Calculated properties

Si5Ge4Sn in R3m, at 1 GPa by MACE-MPA-0 (machine-learned potential) -> average volume per atom 22.6 A^3/atom
NbN in I41md by DFT-LDA -> length of lattice vector a 2.871 Å, c 10.19 Å, density ρ 8.451 g/cm³, mean nearest-neighbor separation 2.195 Å, minimum distance from Nb to any other atom 2.195 Å; vs experimental value: NbN (hexagonal): density 8.43 g/cm³
TiVO4 (titanium vanadium oxide) in I-4m2, No. 119, under uniaxial strain of +1% in the [001] direction by DFT (PBE) -> average DOS within approximately ±0.2 eV of the Fermi level 0.552 states/eV per atom, spin polarization P close to the Fermi level 96.09 %, maximum site-projected spin moment 0.797 μB, E_strain 0.337 meV atom⁻¹, uniaxial tensile stress (negative in compression) 0.896 GPa
Sb2S2Te in I4_1md, No. 109 by rev-vdW-DF2 -> computed minimum direct band gap 1.035 eV